ordered Hf$_{0.5}$Ti$_{0.5}$Fe$_{5}$ (space group C2/m) was studied in DFT-PBEsol (remark: doubtful: it relaxed to a cell whose proportions differ from the given one's by over 8%), where its formation energy referenced to the Cmmm phases of TiFe$_{5}$ and HfFe$_{5}$ equals 6.248 meV atom⁻¹, its ν (Hill average) equals 0.318, its longitudinal sound speed in the polycrystalline material equals 5.856 km/s, its S-wave velocity of the polycrystalline material equals 3.024 km/s and its Θ$_{D}$ (elastic) equals 442.1 K.